SbSc6Se5 (C2/m), wavelength: 633, thickness: 10
functional: PBEsol, for the best-conducting or the mean polarisation
remark: above a zero of ε1 at 1.68 eV that is too damped to count
first plasmon energy Ep (best-conducting or mean polarisation): 17.47 eV

BiZr5 (Cmmm)
functional: r2SCAN, for the best-conducting or the mean polarisation
remark: above a zero of ε1 at 1.73 eV that is too damped to count
first plasmon energy Ep (best-conducting or mean polarisation): 16.42 eV

Y3MgAl (Cmcm), wavelength: 555, thickness: 200
functional: PBEsol, for the best-conducting or the mean polarisation
remark: above a zero of ε1 at 0.71 eV that is too damped to count
first plasmon energy Ep (best-conducting or mean polarisation): 12.00 eV

Rh2YZn3 (P6/mmm)
functional: r2SCAN, for the best-conducting or the mean polarisation
remark: above a zero of ε1 at 6.15 eV that is too damped to count
first plasmon energy Ep (best-conducting or mean polarisation): 12.31 eV

CSb2Sc4 (I4/mmm)
functional: r2SCAN, for the best-conducting or the mean polarisation
remark: above a zero of ε1 at 1.58 eV that is too damped to count
first plasmon energy Ep (best-conducting or mean polarisation): 15.98 eV

O2Zr5 (C2/c)
functional: r2SCAN, for the best-conducting or the mean polarisation
remark: above a zero of ε1 at 0.35 eV that is too damped to count
first plasmon energy Ep (best-conducting or mean polarisation): 15.04 eV

MgPd2Sn2 (Pmmn)
functional: r2SCAN, for the best-conducting or the mean polarisation
first plasmon energy Ep (best-conducting or mean polarisation): 13.52 eV

MnNi4 (I4/m)
functional: r2SCAN, for the best-conducting or the mean polarisation
remark: above a zero of ε1 at 10.43 eV that is too damped to count
first plasmon energy Ep (best-conducting or mean polarisation): 11.54 eV

KPb2Pd2 (I4/mmm)
functional: r2SCAN, for the best-conducting or the mean polarisation
remark: above a zero of ε1 at 1.16 eV that is too damped to count
first plasmon energy Ep (best-conducting or mean polarisation): 7.92 eV

MnMoV6 (R-3m)
functional: r2SCAN, for the best-conducting or the mean polarisation
remark: above a zero of ε1 at 2.10 eV that is too damped to count
first plasmon energy Ep (best-conducting or mean polarisation): 10.51 eV

Al4Ba3Zn (P6_3mc)
functional: r2SCAN, for the best-conducting or the mean polarisation
remark: above a zero of ε1 at 0.51 eV that is too damped to count
first plasmon energy Ep (best-conducting or mean polarisation): 10.20 eV

FePaSc2 (Cmcm)
functional: r2SCAN, for the best-conducting or the mean polarisation
remark: above a zero of ε1 at 1.83 eV that is too damped to count
first plasmon energy Ep (best-conducting or mean polarisation): 9.53 eV